Computed values

We ran r2SCAN on ScNi2Ir [P4/mmm] and found that its dip position in the reflection spectrum is 670 nm and its reflectivity at the dip wavelength is 55 %.